Simulation summary

LDA run on ZrMoPt₄Si₆ in Pm, neutral interstitial Pt, simulation box of 24 atoms finished: DOS within ~0.4 eV of EF = 0.304 states/eV per atom
PBEsol run on RbGaSeTe in Fmmm finished: cell parameter a = 6.795 angstrom, lattice parameter b = 11.63 angstrom, cell length c = 12.32 angstrom, crystallographic density Dx = 4.937 g/cm3, avg. NN distance rNN = 2.737 angstrom, average nearest-neighbor distance around Rb (CN = 10) = 3.571 angstrom
optB88-vdW run on orthorhombic PtSi, (100) face, 8.4 Å thin film finished: DOS within ~0.2 eV of EF = 0.329 states/eV per atom
PBE run on rocksalt PbSe in Fm-3m, neutral Pb-site vacancy, 32-atom supercell, Se-rich conditions (remark: doubtful) finished: formation enthalpy = 1.13 eV
PBEsol run on TiVO₄ in Cmmm, (100) face, 9.7 Å thin film finished: γ_surf = 0.73 J/m^2
PBEsol run on CrFeO3 in R-3, neutral Cr vacancy, 40-atom cell (remark: doubtful) finished: M_tot per cell = 22 μ_B
PBE+D3(BJ) run on Ta₂Se in P4/nmm, S dopant on a Se site, 1 out of 8 finished: DOS within ~0.4 eV of EF = 0.528 states/eV per atom
r²SCAN run on Ge₄Si₃C in R3m, (11-20) face, 3.7 Å thin film finished: γ_surf = 0.65 J/m^2
PBE0@PBE run on Al₂PSb in R3m, (11-20) face, 16.6 Å thin film finished: calculated Eg = 1.70 eV
SevenNet-l3i5 (machine-learned potential) run on Al4PAs3 in Amm2 finished: heat of formation = -0.54 eV/atom
PET-OMat-S (machine-learned potential) run on TaNb₂C₃ in Immm, neutral Ta-on-Nb antisite, supercell size: 30 atoms, reference: pure elements finished: formation enthalpy = -0.25 eV
PET-OMAD-S (machine-learned potential) run on Na₃PSe₄ in P-42₁c, (100) face, 7.4 Å thin film finished: γ_surf = 0.26 J/m^2
SevenNet-0+D3(BJ) (machine-learned potential) run on WSeTe in P6₃mc, Sb dopant on a Se site, 1 out of 8 finished: ΔE_sub = 1.06 eV
r²SCAN+rVV10 run on Ru₅Ni in Pmn2₁ finished: DOS within ~0.4 eV of EF = 1.004 states/eV per atom
optB88-vdW run on Ge₅SSe₂Te₂ in Cm, (010) face, 6.0 Å thin film (remark: doubtful: it includes the strain energy of another functional's geometry) finished: γ_surf = 0.51 J/m^2
PBEsol run on NaLiTaNbO₆ in R3 finished: mean electronic dielectric constant ε∞ = 5.294, direction-averaged n(0) = 2.301, double refraction (ne − no) = -0.019